DFT results

When the (010) surface of Mo3Nb2Ti [Cmm2] (4.5 Å film) is calculated with DFT-PBEsol, the specific surface energy is 2.64 J m-2. We ran HSEsol on the (11-20) surface of CoTiSi4 [R-3m] (7.2 Å film) (remark: doubtful: it includes the strain energy of another functional's geometry) and found that its specific surface energy is 2.09 J m-2. We ran DFT (LDA) on the (10-10) surface of Ca6NiSb2 [P-62m] (14.2 Å film) (remark: doubtful: it includes the strain energy of another functional's geometry) and found that its specific surface energy is 0.63 J m-2. We ran r2SCAN+rVV10+SOC on the (100) surface of Mo2W3V3 [Immm] (4.6 Å film) and found that its specific surface energy is 3.96 J m-2.